ZrTaNi4 (F-43m)
functional: BEEF-vdW
density of states within about 0.4 eV of the Fermi level: 1.272 states/eV per atom

NbPtS3Se (Pm), neutral missing sulfur atom (VS) (site 3 of 3), 24 atoms per supercell
functional: SCAN+rVV10
density of states within about 0.4 eV of the Fermi level: 0.162 states/eV per atom

Fe2Ga2S5, Al substituting for Fe in a sheet, 1 in 8
functional: HSE06
remark: not the ground state; doubtful: the cells may be in different spin or electronic states, so their differences needn't come from the stated change
density of states within about 0.4 eV of the Fermi level: 0.034 states/eV per atom

Zr2Ta2MoC5 (C2/m), neutral molybdenum on the tantalum site (MoTa), 30 atoms per supercell
functional: optB88-vdW
density of states within about 0.4 eV of the Fermi level: 0.293 states/eV per atom

CaRuB (P4/nmm)
functional: HSE06
density of states within about 0.4 eV of the Fermi level: 0.373 states/eV per atom
shear modulus (Hill average): 31.07 GPa
Young's modulus (Hill average): 75.61 GPa
elastic constant C13: 4.50 GPa
elastic constant C33: 41.32 GPa
elastic constant C44: 9.41 GPa

Sc3Hf5P8 (R-3m), chlorine substitutional on phosphorus (ClP) (next to 4 Hf and 2 Sc), 12.5% Cl doping
functional: r2SCAN
density of states within about 0.4 eV of the Fermi level: 0.303 states/eV per atom

PtNi6Sn (P-6m2), neutral O interstitial, 24-atom cell
functional: PBEsol
density of states within about 0.4 eV of the Fermi level: 1.395 states/eV per atom
net spin moment of the cell: 0.000 μB
largest spin moment on one atom: 0.000 μB
spin polarisation near the Fermi level: -10.07 %

Ta7W5 (Cmmm), neutral tantalum on the tungsten site (TaW) (next to 8 Ta), 24 atoms per supercell
functional: HSE06
density of states within about 0.4 eV of the Fermi level: 0.722 states/eV per atom

HfTi2SnS8 (C2/m), As substituting for S (next to 1 Hf and 2 Ti), 1 in 32
functional: r2SCAN+rVV10
density of states within about 0.4 eV of the Fermi level: 0.210 states/eV per atom

L12 Ni3Sn (Pm-3m), Ir substituting for Ni, 16.7% Ir
functional: r2SCAN+SOC
density of states within about 0.4 eV of the Fermi level: 0.894 states/eV per atom

Hf4NiAl (P4/mcc), neutral Ni vacancy, 24-atom cell
functional: r2SCAN
density of states within about 0.4 eV of the Fermi level: 1.102 states/eV per atom

BaCuGa2 (Cmcm)
functional: PBEsol
density of states within about 0.4 eV of the Fermi level: 0.452 states/eV per atom
shear modulus (Hill average): 27.21 GPa
Young's modulus (Hill average): 69.69 GPa
Poisson's ratio (Hill average): 0.281
longitudinal speed of sound in a polycrystal: 3.731 km/s
transverse speed of sound in a polycrystal: 2.061 km/s

Sc3SnO (C2/m)
functional: PBEsol
density of states within about 0.4 eV of the Fermi level: 0.868 states/eV per atom

Mo3Al8 (C2/m)
functional: WC
density of states within about 0.4 eV of the Fermi level: 0.209 states/eV per atom

Co2Ni3Al5 (C2/m)
functional: HSE06
density of states within about 0.4 eV of the Fermi level: 0.387 states/eV per atom

TiTa2NbC4 (P4/mmm), neutral missing carbon atom (VC) (next to 1 Nb, 4 Ta and 1 Ti), 32 atoms per supercell
functional: HSE06
density of states within about 0.4 eV of the Fermi level: 0.269 states/eV per atom